Simulation summary

According to PBEsol at r²SCAN's lattice, a pair made of a carbon substitutional on oxygen and a zinc substitutional on aluminum in alpha-Al2O3 in R-3c (defect charge +1, C1 point symmetry) has a mean distance from C to 2 O neighbours (for the defect's C) of 1.537 Å.

According to RPBE at r²SCAN's lattice, a carbon substitutional on oxygen in ZrHfO4 in Pc (C1-symmetry defect of charge +3 at a 4-fold coordinated oxygen site, polar orthorhombic structure with alternating (001) layers of hafnium and zirconium) has a mean distance from C to 2 O neighbours (for the defect's C) of 1.400 Å.